Crystal, Space group, Case, Functional, Result
LuIn2Ge, P4/mmm, -, PBE, DOS within ~0.2 eV of E_F 0.404 states/eV per atom; average v_F 7.499 10⁵ m/s
TaWS2Te2, Cm, [010] axis strained uniaxially by +3%, rev-vdW-DF2, DOS within ~0.2 eV of E_F 0.677 states/eV per atom; elastic strain energy 8.485 meV per atom; longitudinal stress in uniaxial tension (+) or compression (−) 4.142 GPa